Calculated properties

compound, symmetry, system, theory, remark, work function Φ [eV]
TbIr2Si2, P4/nmm, "(100) surface, 6.1 Å film", HSE06, -, 4.17
Lu2Au2In, P4/mbm, "(100) surface, 3.9 Å film", PBEsol, -, 3.73
Cr-Ir compound CrIr, P4/mmm, "(110) facet, 13.1 Å film", TASK, "doubtful: the run may have ended in a false, metastable or unconverged electronic or spin state", 4.46
HfNb2B4, Immm, "(010) surface, 8.3 Å film", HSE06, -, 4.44
Cr-Ir compound CrIr3, Pmmn, "(100) facet, 8.5 Å film", PBEsol, -, 5.45
NiAuIn2, P-3m1, "(11-20) surface, 4.2 Å film", HISS, -, 4.28
WOF3, -, ultrathin sheet, r²SCAN, -, 5.53
AgNiO2, -, "(001) film, about 7 Å thick (on the ordered crystal's own axes), with Cu for the outermost Ag", HSE06, -, 5.48
NbFe4B2 (niobium iron boride), Cmmm, "(100) facet, 5.0 Å film", PBEsol, -, 4.80
TiTaB3 (titanium tantalum boride), Cmcm, "(001) facet, 10.7 Å film", PBEsol, -, 4.39
Sr-La-In compound SrLa5In6, Immm, "(100) facet, 8.3 Å film", HSE06, -, 3.38
Hf-Ti-Cu compound HfTiCu3, P4/nmm, "(100) facet, 4.8 Å film", r²SCAN, -, 3.98